{"formula": "1H-MoTe2 monolayer, free-standing, with one top-side Te point vacancy and one Sc atom", "xc": "HSE06+rVV10 on r2SCAN+rVV10 geometries", "remark": "the same calculation in r2SCAN+rVV10 missed its lab check", "binding energy (at its deepest site, against the free atom, positive if bound) [eV]": 5.42, "energy relative to the free atom (at the transition state for passing through) [eV]": -1.95, "energy relative to an adatom on the pristine sheet (at its deepest site) [eV]": -3.85, "energy relative to an adatom on the pristine sheet (at the transition state for passing through) [eV]": -0.37}
{"formula": "(0001)-oriented hexagonal La2O3 with a hydroxylated surface carrying 10.0 OH sites per nm²", "case": "C atom (in C3H7AlO; bonded to H, O and 2 C) of the adsorbed product of the step O-H* + O-AlMe(OiPr)* → (O)2Al(OiPr)* + CH4 (earlier: AlMe2(OiPr) monomer binds at O-H and loses Me as CH4), surface concentration Γ = 0.83 nm⁻²", "xc": "r2SCAN+rVV10", "remark": "one of several forms of this termination; the surface is metastable, as it has a lower form; the product may have lower forms", "bond length C-H [Å]": 1.10, "bond length C-O [Å]": 1.41, "shortest bond length C-C [Å]": 1.52, "longest bond length C-C [Å]": 1.53, "height above the adsorbate-free surface's top heavy atom [Å]": 2.5}
{"formula": "BiSbTe3", "sg": "P2/m", "case": "Fe_Bi defect, chemically ordered alloy, growth conditions giving the lowest formation energy, Δμ(Fe) = -0.1 eV, Δμ(Bi) = -0.52 eV with respect to elemental Fe and Bi", "xc": "r2SCAN+rVV10 with HSE06 band edges", "remark": "an unsure finite-size correction; not checked against measurements", "formation energy with Fermi level at valence band top (charge 0) [eV]": 0.68, "formation energy with Fermi level at valence band top (charge -1) [eV]": 0.85, "formation energy with Fermi level in mid gap [eV]": 0.55}
{"formula": "antipolar orthorhombic Pbca Hf0.5Zr0.5O2", "case": "+2% biaxial strain relative to the polar phase's (101) plane, lowest-energy orientation for this phase, one Hf16Zr16O64 SQS cell", "xc": "HSE06 on r2SCAN+rVV10 geometries", "remark": "not checked against measurements", "energy relative to the polar Pca21 film [meV per formula unit]": -1.1}
{"formula": "trisilicon tetranitride", "case": "lattice N atom given an initial recoil energy, beta-Si3N4, struck atom on a threefold rotation axis, 3 bonds to Si, box of 182 atoms at 0 K, initial kinetic energy 46.9 eV directed at approx. 3° to [10-10], 6° from the vector to a bonded atom, Si atom 1.7 Å ahead and 0.2 Å off the recoil line, single simulation", "xc": "RPBE on r2SCAN geometries", "remark": "not checked against measurements", "potential energy over the perfect crystal's (at the trajectory's highest frame) [eV]": 34.68}
{"formula": "In-Ga-Zn oxide (amorphous, 1:2:1 metal atomic ratio)", "case": "18 Zn atoms, no defects, quench #5", "xc": "r2SCAN with semicore states", "remark": "such values missed their lab check; a learned potential made the glass", "mean size of the quadrupole coupling C_Q of ⁶⁷Zn (over all) [MHz]": 18.4, "mean size of the quadrupole coupling C_Q of ⁶⁷Zn (over the 13 bonded to 4 O) [MHz]": 19.3, "mean size of the quadrupole coupling C_Q of ⁶⁷Zn (over the 5 bonded to 5 O) [MHz]": 16.1}
{"formula": "a-InZnO (In:Zn = 5:1)", "case": "random O atom, undefected", "xc": "r2SCAN with a full core hole", "remark": "such values missed their lab check; a learned potential made the glass", "onset of the O K-edge absorption (where the cross-section reaches 0.25 Mb, with 1 eV broadening, calibrated to ZnO's measured peak, mean over 56 sites) [eV]": 531.47, "onset of the O K-edge absorption (where the cross-section reaches 0.25 Mb, with 1 eV broadening, calibrated to ZnO's measured peak, lowest of 56 sites) [eV]": 530.79, "onset of the O K-edge absorption (where the cross-section reaches 0.25 Mb, with 1 eV broadening, calibrated to ZnO's measured peak, highest of 56 sites) [eV]": 532.02, "scatter (1σ) of the onset of the O K-edge absorption (over 56 sites) [eV]": 0.28, "onset of the O K-edge absorption (where the cross-section reaches 0.25 Mb, with 1 eV broadening, calibrated to ZnO's measured peak, mean over the 3 sites where it's bonded to 2 In and 2 Zn) [eV]": 531.64, "onset of the O K-edge absorption (where the cross-section reaches 0.25 Mb, with 1 eV broadening, calibrated to ZnO's measured peak, mean over the 17 sites where it's bonded to 3 In) [eV]": 531.23}
{"formula": "a-GaZnO (Ga:Zn = 5:1)", "case": "Ga atom (bonded to 4 O at 1.82 to 1.91 Å) (the higher in coupling of 2 such), no defects, quench #3", "xc": "LAK on r2SCAN geometries", "remark": "such values missed their lab check; a learned potential made the glass", "quadrupole coupling C_Q of ⁷¹Ga [MHz]": 18.7}
{"formula": "Bi at the Σ11 (332) symmetric tilt grain boundary about [1-10] in bcc Mo", "case": "Γ = 1/0.93 atoms/nm²", "xc": "DFT (PBEsol)", "remark": "only its sign in r2SCAN was checked against measurements", "Rice-Wang change in the work of separation per solute atom (negative if embrittling) (solute left where the cleavage finds it) [eV]": -2.14}
{"formula": "reaction SiH3N(CH3)2* → N(CH3)2* + SiH3* on Si-terminated tetragonal MoSi2(112) precovered with 3.6 (Cp) per nm²", "case": "cell cross-section 1.65 nm^2", "xc": "rev-vdW-DF2", "remark": "this method missed its lab check on clean surfaces' barriers; the layer rearranges into a higher form than its reference, and a lower one may exist; the search may have missed a lower arrangement of the layer; it binds differently on the clean surface; the clean surface's cell may differ in width", "energy of the transition state less that on the clean surface, both relative to the gas [eV]": 1.90}
{"formula": "clean Ge(100)-p(2×2) with buckled dimers", "case": "band of the symmetric Si-C stretch of CH3 bonded to Si (one mode per cell) at the reacting site after the step SiMe3(NMe2) → SiMe3* + NMe2*, supercell cross-section 1.3 nm²", "xc": "DFT (PBEsol)", "remark": "the product may have lower forms", "harmonic wavenumber [cm-1]": 607}
{"formula": "ordered Mg0.125Zn0.875Se", "sg": "F-43m", "case": "Zr_Zn defect, ordered-alloy cell, site 4b, Se coordination number 4, mean interatomic distance to these Se atoms 2.47 Å", "xc": "DFT (r2SCAN)", "remark": "the spin is unsure", "unpaired electrons (charge +2)": 0.0, "unpaired electrons (charge +1)": 1, "unpaired electrons (charge 0)": 2, "local moment on the Zr atom (charge +1, in its PAW sphere) [μB]": 0.67, "local moment on the Zr atom (charge 0, in its PAW sphere) [μB]": 1.19}
{"formula": "amorphous In-Zn oxide (In:Zn = 1:2)", "case": "O atom (bonded to 2 In and 2 Zn; 3.64 Å from the defect) at interstitial H (charge +1; as a hydroxyl; nearest metals In at 2.5 Å, In at 2.5 Å, In at 2.6 Å, In at 2.7 Å and In at 3.5 Å)", "xc": "DFT (r2SCAN)", "remark": "not checked against measurements; a learned potential made the glass; includes a lasting rearrangement of the glass; without the cell's charged background, about 0.2 eV higher per unit of positive charge; with the core hole its sign may differ", "initial-state O 1s binding-energy shift (relative to its element's mean in the defect-free film) [eV]": 0.58, "initial-state O 1s binding-energy shift (relative to the same atom without the defect) [eV]": 0.15}
{"formula": "bixbyite diindium trioxide", "case": "Si_In-Al_In associate, charge +1, C1 symmetry, local vibrational mode: the 4th highest of 8 found about its light atoms, mainly a stretch of O-Si", "xc": "DFT (r2SCAN)", "remark": "its lab check passed, but had no case like this; the structure may be metastable in r2SCAN; the defect has a further local mode, which wasn't calculated", "isotope shift of the harmonic wavenumber (³⁰Si in place of ²⁸Si at the defect's Si) [cm-1]": -4.9, "isotope shift of the harmonic wavenumber (¹⁸O in place of ¹⁶O at an O 1.70 Å from the defect's Si) [cm-1]": -12.3}
{"formula": "clean a-Al2O3 surface", "case": "etch step CF4(g) → CF3 (on 1 Al and 1 O) + F (on 1 Al) (CF4 breaking its C-F bond), supercell cross-section 1.11 nm²", "xc": "r2SCAN+rVV10", "remark": "one patch of a glass that a learned potential made; charges from the smooth valence density", "Bader charge of the reacting O atom at the transition state [e]": -1.45, "Bader charge of the reacting Al atom at the transition state [e]": 2.49, "Bader charge of the reacting C atom at the transition state [e]": 2.42, "Bader charge of the reacting F atom at the transition state [e]": -0.72}
{"formula": "the product complex of the gas-phase ligand exchange MoH2Cl2 + AlH3 → MoH3Cl + AlH2Cl", "case": "triplet", "xc": "ωB97M-V//ωB97X-D3(BJ)", "remark": "not checked against measurements", "enthalpy at 298 K relative to the separated reactants [kJ/mol]": -173.0}
{"formula": "vitreous GeSe2", "case": "one H2O molecule, at rest in the lowest-energy site of one cell, centered 3.08 Å from the nearest atom of the pristine glass, shortest contact H–Se 2.54 Å", "xc": "r2SCAN+rVV10", "remark": "a learned potential made the glass", "harmonic wavenumber of the guest with the glass held still (7th highest mode) [cm-1]": 150, "harmonic wavenumber of the guest with the glass held still (8th highest mode) [cm-1]": 140, "harmonic wavenumber of the guest with the glass held still (9th highest mode) [cm-1]": 80}
{"formula": "wurtzite ZnO", "sg": "P63mc", "case": "N on O's site next to a vacancy of Zn, net spin 2 μB at charge +1 and 1 μB at charge 0, in a metastable form at charge +1", "xc": "HISS", "remark": "one charge is never the lowest (negative U); this method missed its lab check", "transition level above valence band (+1/0) [eV]": 2.42, "transition level below conduction band (+1/0) [eV]": 1.04}
{"formula": "gaseous SnH2I2", "case": "name: dihydridodiiodotin", "xc": "binary-encounter-Bethe (BEB) theory on G0W0 levels//ωB97X-D3(BJ)", "remark": "not checked against measurements", "electron energy at the peak of the ionization cross section [eV]": 52}
{"formula": "slab model of the tetragonal HfO2 (101) surface (P42/nmc, free-standing, 6 cation layers)", "case": "indexed on a 3.6 × 3.6 × 5.2 Å cell, 1×2 cell, bare, 2 Y for Hf and 1 O vacancy per 89 Å² cell, dopants in the second cation layer", "xc": "r2SCAN+rVV10", "remark": "not checked against measurements; the doped film is only metastable", "mean change on doping in the bond vectors of cation layer 1 (counted from the face near the dopants) [Å]": 0.43, "mean change on doping in the bond vectors of cation layer 2 (counted from the face near the dopants) [Å]": 0.28, "mean change on doping in the bond vectors of cation layer 3 (counted from the face near the dopants) [Å]": 0.09, "mean change on doping in the bond vectors of cation layer 4 (counted from the face near the dopants) [Å]": 0.04, "mean change on doping in the bond vectors of cation layer 5 (counted from the face near the dopants) [Å]": 0.02, "mean change on doping in the bond vectors of cation layer 6 (counted from the face near the dopants) [Å]": 0.02}
{"formula": "Co_Si substitutional defect at the (011) twin boundary in MnP-type NiSi", "case": "solute on the Si site 0.9 Å away from the interface plane, boundary area of 0.66 nm² per solute atom", "xc": "DFT (r2SCAN)", "remark": "not checked against measurements", "segregation energy from a substitutional site in bulk NiSi (negative if bound) [eV]": 0.14}
{"formula": "Ni2AuSn4 intermetallic", "sg": "R-3m", "xc": "DFT (PBEsol)", "remark": "not checked against measurements", "squared Drude plasma energy (along a) [eV²]": 41.0, "squared Drude plasma energy (along c) [eV²]": 18.7}
{"formula": "beta-Ga2O3", "sg": "C2/m", "case": "Ge on Ga's site next to Zn on Ga's site, in its lowest form at each charge", "xc": "hybrid DFT (HSE06)", "remark": "the pair may not be bound; the supercell may bias an open shell's anisotropy; not checked against measurements", "slope of the formation energy with tensile biaxial strain in the (001) plane (charge +2, Fermi level at the valence band top) [meV/%]": -122, "slope of the formation energy with tensile strain under uniaxial stress along [100] (charge +2, Fermi level at the valence band top) [meV/%]": -43}
{"formula": "the reaction NH3* → NH2* + H* on Rh(111) precovered with 1.9 (EtCp) per nm²", "case": "1.57 nm² cell", "xc": "harmonic transition-state theory on optB88-vdW//rev-vdW-DF2", "remark": "the same calculation in rev-vdW-DF2 missed its lab check on clean surfaces' barriers", "log10 of the forward rate constant in s⁻¹ (200 °C)": 3.0, "log10 of the forward rate constant in s⁻¹ (300 °C)": 4.8, "log10 of the forward rate constant in s⁻¹ (400 °C)": 6.1, "log10 of the backward rate constant in s⁻¹ (300 °C, per site at unit coverages)": 4.6, "log10 of the reaction probability per collision from the gas (300 °C, if the layer doesn't block it)": -5.4}